Calculated properties

When a Te_Pt center in 1T-PtSe2 (No. 164) (1 in 9) is calculated with r²SCAN+rVV10, the density of states within about 0.4 eV of the Fermi level is 0.209 states/eV per atom.
We ran r2SCAN meta-GGA on a neutral V_Zr center (site 1 of 2) in Zr2TiNb3N6 (No. 156) (48-atom cell, from the pure elements) and found that its defect formation energy is 3.0 eV.
When a (010) surface slab of Ag2SnSe3 (about 13 Å thick ({110} on the underlying cubic axes)) is calculated with DFT (PBEsol), the work function is 5.0 eV.
When a Cu_Ni center (12-fold site) in Ti5Ni7 (No. 164) (1 in 21) is calculated with r2SCAN meta-GGA, the density of states within about 0.4 eV of the Fermi level is 1.164 states/eV per atom.
When NiCu3Ag3Zn (No. 38) is calculated with HSE06 hybrid DFT, the density of states within about 0.4 eV of the Fermi level is 0.225 states/eV per atom.
When a neutral Se_S center (next to 3 Ta) in Hf2TaS2Se4 (No. 156) (36-atom cell, from the pure elements) is calculated with HSE06+D3(BJ) (remark: doubtful: it includes the strain energy of another functional's geometry), the defect formation energy is 0.3 eV.
When P2S3 (Pmn21) is calculated with rVV10, the mean electron mass is 1.27 m_e.
When Ta2Fe3Ga(10-10) surface (No. 194) (12.5 Å film) is calculated with DFT (PBEsol), the computed band gap is 0.0 eV.